pristine (100) surface of TiN, reaction Co(CO)3(NO) → Co(CO)2(NO)* + CO*, 1.16 nm² cell, gas at 10 Pa
functional: transition-state theory on rev-vdW-DF2//r2SCAN+rVV10
remark: this method missed its lab check on sticking probabilities; a structure isn't fully relaxed; from a constrained structure, not a true saddle; its electronic state is in doubt; the adsorbed molecule has a nearly broken bond; the product can fall back, so it assumes a further step that takes 1 s; with estimated vibrations
log₁₀ of the net reaction rate per surface site (s⁻¹) at 150 °C, side reactions ignored: 0.2
log₁₀ of the net reaction rate per surface site (s⁻¹) at 250 °C, side reactions ignored: 0.3
log₁₀ of the net reaction rate per surface site (s⁻¹) at 350 °C, side reactions ignored: -0.4
log₁₀ of the net reaction rate per surface site (s⁻¹) at 450 °C, side reactions ignored: -2.4